{"compound": "HfVI6", "space_group": "P-31m", "method": "HSE06+D3(BJ)", "remark": "not the ground state", "computed band gap [eV]": 1.84}
{"compound": "Nb2O2IBr3", "space_group": "P1", "system": "+3% uniaxial strain along [010]", "method": "optB88-vdW", "atomic volume [Å³/atom]": 24.4}
{"compound": "L12 PtPd3", "space_group": "Pm-3m", "system": "-3% biaxial strain in the (001) plane, other dimensions held", "method": "DFT-LDA", "near-Fermi-level density of states (DOS, window half-width ≈ 0.2 eV) [states/eV per atom]": 1.766, "strain-induced change in total energy [meV/atom]": 44.11, "average in-plane stress (tensile positive) [GPa]": -19.32}
{"compound": "AcF2I", "space_group": "P-3m1", "method": "rVV10", "lowest Γ-point phonon frequency excluding acoustic modes (imaginary reported as negative) [cm⁻¹]": 34.76}